Computed values

Calculations on a neutral Sr vacancy in SrBeSbH in P3m1 (72-atom cell) with DFT-r2SCAN yield a calculated largest E_g near the Fermi energy of 1.775 eV and a calculated energy of the lowest unoccupied state relative to the highest occupied state of 0.000 eV. Calculations on the (100) surface of ZrCoSi3 in Cmmm (3.8 Å film) with SevenNet-0 (machine-learned potential) yield a surface energy γ of 1.50 J m⁻². Calculations on Sc₈C₄Sb₂AsP in Imm2, No. 44 with vdW-DF-cx yield a density of states within about 0.4 eV of the Fermi energy of 0.286 states/eV per atom. Calculations on a neutral I-on-Na antisite in NaIn2GaI4 in P2/m (32-atom cell, from the pure elements) with DFT-r2SCAN (remark: doubtful: it includes the strain energy of another functional's geometry) yield a defect formation enthalpy ΔH_f of 3.37 eV. Calculations on a neutral oxygen interstitial (Oᵢ) in Ag₃GaBi₃S₈ in R3̄m, No. 166 (30-atom cell) with HSE12s yield a density of states within about 0.4 eV of the Fermi energy of 0.239 states/eV per atom. With DFT (LDA), we obtain for GaAl₄As₂Sb₃ in Cm, No. 8 an electron effective mass m* of 0.36 m0. Calculations on a two-dimensional structure of ZrTiSe₂Te₂ in Pm, No. 6 (1 layer) with r2SCAN+D3(BJ) yield a calculated bandgap of 0.00 eV. With DFT-r2SCAN, we obtain for Au substituting for Pd (4-fold site) in Y2Pd3ZnSi4 in P-4m2 (1 in 12) a density of states within about 0.4 eV of the Fermi energy of 0.302 states/eV per atom.